First-principles data

According to r2SCAN meta-GGA, hexagonal Cd1 Li1 Yb1 in P6̄m2 (uniaxial strain ∥ [112̄0]: -1.5%) (remark: 4f levels left out) has a theoretical band gap of 0.00 eV.
According to DFT (PBEsol), V6MoFe in Cmmm has a volume of 12.8 Å³/atom.
According to r2SCAN+rVV10, trigonal Hf1 S7 Se3 Sn4 in P3m1 has a theoretical band gap of 1.01 eV.
At the PBEsol+D3 level, hexagonal Cu1 H1 in P6₃mc shows a mean electron mass of 0.42 m_e.